r2SCAN meta-GGA gives Ti$_4$V$_4$N$_7$ (I4/mmm, no. 139) a density of 5.62 g/cm³, an energy above competing phases of 47 meV/atom, a cohesive energy of 6.30 eV/atom and a states at Fermi level of 0.36 per eV per atom.

r2SCAN meta-GGA predicts that YCo$_3$Ag$_3$ (Cmcm, no. 63) has a density of 8.63 g/cm³, an energy above competing phases of 55 meV/atom and a cohesive energy of 3.94 eV/atom.

r2SCAN meta-GGA predicts that AuGeN (R3m, no. 160) has a density of 10.79 g/cm³, an energy above competing phases of 92 meV/atom and a cohesive energy of 4.03 eV/atom.

r2SCAN meta-GGA gives Nd2Se3 (Pnma) (no spin) a density of 6.48 g/cm³. When Nd2Se3 (I-43d) is measured, the density is 6.67 g/cm³.

r²SCAN+rVV10 predicts that ZnGa(CN$_2$)N (Pmc2$_1$, no. 26) has a density of 4.53 g/cm³ and a cohesive energy of 4.78 eV/atom.

r²SCAN+rVV10 predicts that Y$_2$Te$_2$S (P$\bar{4}$m2, no. 115) has a density of 5.52 g/cm³, an energy above competing phases of 107 meV/atom and a cohesive energy of 5.18 eV/atom.

r²SCAN+rVV10 predicts that LaYNi$_2$Te$_5$ (P2/m, no. 10) has a density of 7.12 g/cm³, an energy above competing phases of 186 meV/atom, a cohesive energy of 4.33 eV/atom and a states at Fermi level of 0.45 per eV per atom.

r²SCAN+rVV10 gives LaMnRuO$_6$ (P312, no. 149) a density of 5.68 g/cm³, an energy above competing phases of -24 meV/atom and a cohesive energy of 5.76 eV/atom.

r²SCAN+rVV10 predicts that NbSe (P21/m) (no spin) has a density of 7.15 g/cm³, a cohesive energy of 5.44 eV/atom and a states at Fermi level of 0.524 per eV per atom.

r2SCAN meta-GGA predicts that NiTi$_6$N$_7$ (R$\bar{3}$, no. 148) has a density of 5.58 g/cm³, an energy above competing phases of 60 meV/atom, a cohesive energy of 6.38 eV/atom and a states at Fermi level of 0.29 per eV per atom.

r2SCAN meta-GGA predicts that LuNbO3 (P63/mcm) has a density of 8.13 g/cm³, an energy above competing phases of 148 meV/atom and a cohesive energy of 6.96 eV/atom.

r2SCAN meta-GGA predicts that Sr$_2$RhSe$_3$F (Pca2$_1$, no. 29) has a density of 5.37 g/cm³, an energy above competing phases of 69 meV/atom and a cohesive energy of 4.54 eV/atom.